Within MACE-MPA-0 (machine-learned potential), Ag11CuTi4 [Pm-3m] is found to have a volume of 17.4 A^3/atom.